GGA-PBE gives MgZrOs2C4 (P4mm) (+2% isotropic strain within the (110) plane) a volume of 12.5 Å³ per atom.
MACE-MPA-0 (machine-learned potential) predicts that Mo3Ge2Si4 (Fmm2) has a shear modulus (Hill average) of 158.4 GPa, a Young's modulus (Hill average) of 380.7 GPa, a Poisson's ratio (Hill average) of 0.202, a longitudinal speed of sound in a polycrystal of 7.715 km/s, a transverse speed of sound in a polycrystal of 4.716 km/s and an elastic Debye temperature of 641.3 K.
GGA-PBE gives ordered PbS0.2Te0.8 (I4/mmm) (sheared by +1.12% between the [001] and [100] axes) an energy relative to the unstrained cell of 0.176 meV/atom and a shear stress of 0.151 GPa.
r²SCAN predicts that ordered InTe0.125S0.125Se0.75 (Cm) has a mean electron mass of 0.12 electron masses.
HSE06@PBE gives LiInHf2O6 (Pmm2) (at 12 gigapascals) a calculated band gap of 2.73 eV.
MACE-MPA-0 (machine-learned potential) predicts that Fe4Pd2PtNi (C2/m) has a lowest optical phonon at the zone centre (negative if imaginary) of 70.56 cm⁻¹.
MACE-MPA-0+D3(BJ) (machine-learned potential) gives AgO4I (I-42m) (+1% biaxial strain in (001), no Poisson relaxation) an energy relative to the unstrained cell of 0.756 meV/atom and a mean in-plane stress, positive in tension of 0.724 GPa.
r2SCAN+rVV10 predicts that 2H-VSe2 (keeping the TaSe2 lattice) (remark: doubtful) has a density of states within about 0.2 eV of the Fermi level of 0.124 states/eV per atom and a spin polarisation near the Fermi level of 81.55 %.
r²SCAN predicts that BiVSe4 (Cmcm) (on the lattice of BiPSe4) has a mean distance to the nearest neighbour of 2.342 Å and a mean distance from the V site to its 4 nearest neighbours of 2.277 Å.
PET-OMat-S (machine-learned potential) gives CuPdOSe (Cm) a bulk modulus of 103 GPa.
GGA-PBEsol gives ScBiO2S (I4mm) (keeping the ScBiO2Se lattice) a calculated smallest direct gap of 2.103 eV.
GGA-PBEsol predicts that K2CuLaCl6 (Fm-3m) (at 4 gigapascals) has a volume of 25.4 Å³ per atom.
GGA-PBEsol predicts that SnGeSeTe (Pmm2) (-0.75% biaxial strain in the (001) plane) (remark: without LO-TO splitting) has a top optical phonon of 161 cm⁻¹.
GGA-PBEsol gives β-NaFeO2-type MgSiN2 (keeping the MnSiN2 lattice) a mean electron mass of 0.37 electron masses.
r2SCAN+D4 predicts that Ga7CCl12 (R-3) has a density of states within about 0.4 eV of the Fermi level of 0.137 states/eV per atom.
PET-MAD-S 1.6 (machine-learned potential) predicts that PdSi (P213) has a longitudinal speed of sound in a polycrystal of 4.721 km/s, a transverse speed of sound in a polycrystal of 1.634 km/s and an elastic Debye temperature of 228.6 K.
GGA-PBEsol predicts that HfMoSe5 (I4mm) (at 3 gigapascals) has a lattice constant a of 6.780 Å, a lattice constant c of 11.02 Å, a density of 4.388 g/cm³, a mean distance to the nearest neighbour of 2.355 Å, a shortest distance from Se to its first shell of neighbours of 2.271 Å and a longest distance from Se to its first shell of neighbours of 2.482 Å.
PET-OMAD-S (machine-learned potential) predicts that ordered Sn0.5Ge0.25Si0.25Te2 (Pmmm) has an energy of formation of 0.19 eV per atom.
GGA-PBE gives HfFe2AlSb (P4mm) (keeping the HfFe2InSb lattice) a net moment of 0.00 μB per atom.
PET-OMAD-S+D3(BJ) (machine-learned potential) gives ordered WS0.75Se1.25 (P3m1) (P3m1 ordered phase, 15% dissimilar pairs) a volume of 17.9 Å³ per atom.
GGA-PBE predicts that ordered Hf0.25Zr0.75O2 (P-4m2) has a mean electronic relative permittivity of 5.371, a long-wavelength refractive index (mean over directions) of 2.317 and a birefringence (extraordinary less ordinary index) of -0.148.
SevenNet-0 (machine-learned potential) predicts that GaSbO4 (P3121) has an energy of formation of -1.43 eV per atom.
PET-OMat-S (machine-learned potential) predicts that TiSiC2 (P3m1) (-2% isotropic strain within the (0001) plane) has a volume of 11.6 Å³ per atom.
SevenNet-l3i5 (machine-learned potential) gives Zn4HfSnO8 (P2/m) a shear modulus (Hill average) of 57.13 GPa, a Young's modulus (Hill average) of 152.0 GPa, a Poisson's ratio (Hill average) of 0.330, a longitudinal speed of sound in a polycrystal of 5.785 km/s, a transverse speed of sound in a polycrystal of 2.914 km/s and an elastic Debye temperature of 423.7 K.